Calculated properties

DFT-PBE gives a Zr_Ti center in tetragonal TiWCo6 (space group No. 123) (1 in 4) an average DOS within approximately ±0.4 eV of the Fermi level of 1.085 states/eV per atom. vdW-DF2 gives a neutral Li interstitial in IrWO5 (space group Amm2) (28-atom cell) an average DOS within approximately ±0.4 eV of the Fermi level of 0.282 states/eV per atom. DFT-r2SCAN predicts that Ta substituting for Hf in HfNbC2 (space group P4/mmm) (1 in 8) has an average DOS within approximately ±0.4 eV of the Fermi level of 0.279 states/eV per atom. PBE+rVV10L gives a Sb_Si center (site 2 of 4) in monoclinic Ir2PtNiSi4 (space group No. 6) (1 in 16) an average DOS within approximately ±0.4 eV of the Fermi level of 0.266 states/eV per atom. DFT-r2SCAN gives a neutral V_C center (next to 1 Nb and 5 Ta) in monoclinic TiTa3Nb2C3 (space group No. 8) (27-atom cell) an average DOS within approximately ±0.4 eV of the Fermi level of 0.469 states/eV per atom. r²SCAN+D3(BJ) gives a Mg_Ag center in Heusler LiAg2In (space group No. 225) (1 in 16) an average DOS within approximately ±0.4 eV of the Fermi level of 0.280 states/eV per atom. MS2 gives a neutral W_Nb center in hexagonal NbW2CN2 (space group No. 187) (24-atom cell) an average DOS within approximately ±0.4 eV of the Fermi level of 0.315 states/eV per atom. DFT-PBE gives a Ge_Si center in hexagonal LaCuSi (space group No. 194) (1 in 8) an average DOS within approximately ±0.4 eV of the Fermi level of 0.576 states/eV per atom. DFT-PBEsol gives a Pb_Mo center in orthorhombic WMoSi4 (space group No. 70) (1 in 4) an average DOS within approximately ±0.4 eV of the Fermi level of 0.335 states/eV per atom. DFT-PBEsol gives rhombohedral WTi4C5 (space group No. 166) an average DOS within approximately ±0.4 eV of the Fermi level of 0.254 states/eV per atom. DFT-PBE predicts that a Se_P center in filled skutterudite LaFe4P12 (1 in 24) (remark: doubtful) has an average DOS within approximately ±0.4 eV of the Fermi level of 0.175 states/eV per atom. GFN1-xTB (tight binding) gives a neutral Ge_Si center (site 2 of 4) in monoclinic SnSi4C3Ge2 (space group No. 8) (30-atom cell) an average DOS within approximately ±0.4 eV of the Fermi level of 0.125 states/eV per atom. DFT-r2SCAN gives a neutral Ni_Al center (next to 6 Al, 2 Rh and 6 Ru) in orthorhombic Ru2RhNiAl4 (space group No. 25) (32-atom cell) an average DOS within approximately ±0.4 eV of the Fermi level of 0.329 states/eV per atom. revTPSS gives an As_Sn center (8-fold site) in shandite-type Ni3Sn2S2 (25% As) an average DOS within approximately ±0.4 eV of the Fermi level of 0.452 states/eV per atom. DFT-PBE predicts that hexagonal WSiC2 (space group No. 186) has an average DOS within approximately ±0.4 eV of the Fermi level of 0.444 states/eV per atom. DFT (LDA) predicts that a Ni_Al center in cubic ThAl2 (space group No. 227) (1 in 16) has an average DOS within approximately ±0.4 eV of the Fermi level of 0.866 states/eV per atom. DFT-PBE gives orthorhombic Fe5Co2 (space group No. 69) an average DOS within approximately ±0.4 eV of the Fermi level of 0.914 states/eV per atom, a spin polarization ratio near the Fermi energy of -20.40 % and a maximum spin magnetic moment on a single atom of 2.648 μ_B. rSCAN predicts that a neutral W_i center in bcc W (32-atom cell) has an average DOS within approximately ±0.4 eV of the Fermi level of 0.510 states/eV per atom. DFT-PBEsol gives tetragonal K2WBr5Cl (space group No. 107) (remark: doubtful) an average DOS within approximately ±0.4 eV of the Fermi level of 0.760 states/eV per atom. DFT-PBE gives BaAu5 (space group P6/mmm) an average DOS within approximately ±0.4 eV of the Fermi level of 0.394 states/eV per atom. SCAN gives a Si_Sb center in rhombohedral Au5Sb (space group No. 155) (1 in 4) (remark: doubtful) an average DOS within approximately ±0.4 eV of the Fermi level of 0.276 states/eV per atom. DFT-r2SCAN predicts that a Zr_Nb center in trigonal NbSi2 (space group No. 151) (1 in 9) has an average DOS within approximately ±0.4 eV of the Fermi level of 0.283 states/eV per atom. optB86b-vdW predicts that a neutral V_Ti center in 1T-TiS2 (27-atom cell) (remark: doubtful: the cell, or its vacuum, may be too small for this result) has an average DOS within approximately ±0.4 eV of the Fermi level of 0.130 states/eV per atom. DFT-PBEsol predicts that a Cd_Sn center (site 2 of 2) in monoclinic Ni3Cu3Sn2 (space group No. 6) (25% Cd) has an average DOS within approximately ±0.4 eV of the Fermi level of 0.545 states/eV per atom. DFT (LDA) predicts that Rh2CdGe3 (space group Fmm2) has an average DOS within approximately ±0.4 eV of the Fermi level of 0.445 states/eV per atom. r²SCAN+D3(BJ) gives a neutral V_Hg center in tetragonal Ba2CuHgS4 (space group No. 123) (32-atom cell) (remark: doubtful) an average DOS within approximately ±0.4 eV of the Fermi level of 0.304 states/eV per atom. DFT-PBE gives a neutral v_O center (next to 1 Ti and 2 V) in orthorhombic TiVO4 (space group No. 65) (24-atom cell) an average DOS within approximately ±0.4 eV of the Fermi level of 0.416 states/eV per atom, a spin polarization ratio near the Fermi energy of 80.17 %, a M_tot per cell of 5.999 μ_B and a maximum spin magnetic moment on a single atom of 1.346 μ_B. rev-vdW-DF2 predicts that a Sb_Si center (next to 6 Si, 5 Ti and 1 W) in monoclinic WTi3Si2Ge2 (space group No. 6) (1 in 8) has an average DOS within approximately ±0.4 eV of the Fermi level of 0.625 states/eV per atom. DFT-r2SCAN gives a neutral Cu_Se center (next to 1 Cu and 3 In) in cubic CuIn5Se8 (space group No. 216) (28-atom cell) an average DOS within approximately ±0.4 eV of the Fermi level of 0.187 states/eV per atom. r²SCAN+D3(BJ) predicts that monoclinic Ta2W2SSe7 (space group No. 6) has an average DOS within approximately ±0.4 eV of the Fermi level of 0.317 states/eV per atom. optB88-vdW predicts that monoclinic HfTiSe2Te2 (space group No. 10) has an average DOS within approximately ±0.4 eV of the Fermi level of 0.304 states/eV per atom. rVV10 gives tetragonal Zr2As3Se (space group No. 99) an average DOS within approximately ±0.4 eV of the Fermi level of 0.242 states/eV per atom.